Simulation summary

Task: estimate the r²SCAN result for Sb substituting for S in Pt4SSe6Te in P1 (1 in 4) (remark: doubtful: it includes the strain energy of another functional's geometry).
Answer: substitution energy 0.24 eV

Q: What does PET-OMat-S (machine-learned potential) give for the Te_I defect in gamma-Ag3SI (1/9 substitution)?
A: The substitution energy is 0.56 eV.

Task: estimate the r2SCAN+rVV10 result for Hf substituting for Sr in BaSr2O in Fd-3m (1 in 16) (remark: doubtful: the cells may be in different spin or electronic states, so their differences needn't come from the stated change).
Answer: substitution energy -0.31 eV

Task: estimate the r²SCAN result for I substituting for Te in AgCuGa2Se2Te2 in C2 (1 in 10) (remark: doubtful).
Answer: substitution energy 0.83 eV

Q: What does HSE give for the Cu_Ru defect in Ta2RuSi2 in C2/m (1/6 substitution) (remark: doubtful: it includes the strain energy of another functional's geometry)?
A: The substitution energy is 3.30 eV.

Q: What does mBEEF give for the Cr_Si defect in TaSi2 in P3212 (1/18 substitution) (remark: doubtful: it includes the strain energy of another functional's geometry)?
A: The substitution energy is 1.59 eV.

Task: estimate the GGA-PBEsol result for the Ge_As defect in Ag2VAsO6 in P-1 (1/4 substitution).
Answer: substitution energy -0.16 eV

Q: What does PET-MAD-S 1.6 (machine-learned potential) give for the Li_Hg defect in Cd3HgS2Se2 in R3m (1/4 substitution)?
A: The substitution energy is -1.58 eV.

Task: estimate the HSE result for Fe substituting for Ir in CaIrO3 in Cmcm (1 in 6) (remark: doubtful: it includes the strain energy of another functional's geometry).
Answer: substitution energy -3.39 eV

Q: What does r2SCAN+rVV10 give for the Cd_Ag defect in chalcopyrite AgGaSe2 (1/8 substitution)?
A: The substitution energy is 0.34 eV.

Q: What does MS1 give for the Al_Ti defect in TiSnS2Se2 in P-3m1 (1/4 substitution) (remark: doubtful: it includes the strain energy of another functional's geometry)?
A: The substitution energy is 2.03 eV.

Q: What does r²SCAN give for Co substituting for Ir in HfIrCu4 in F-43m (1 in 4)?
A: The substitution energy is 1.15 eV.